First-principles data

transition-state theory on optB88-vdW//r²SCAN+rVV10 run on Ru (0001), bare, reaction Ru(cymene)(chd) → C16H21Ru* + H* (by C-H scission; Ru(cymene)(chd) = (1,3-cyclohexadiene)(p-cymene)ruthenium) at a full inhibitor layer of butanethiol (bound by BuSH → C4H9S* + ½ H2; 5.7 per nm²), less one molecule per cell,, lateral cell area 1.57 nm², under 10 Pa of gas (remark: not checked against measurements; an unconfirmed saddle; assumes that the H is carried off; with estimated vibrations) finished: log10 of net reaction events per site per second at 150 °C, disregarding competing reactions = -4.9, log10 of net reaction events per site per second at 250 °C, disregarding competing reactions = -4.6, log10 of net reaction events per site per second at 350 °C, disregarding competing reactions = -4.2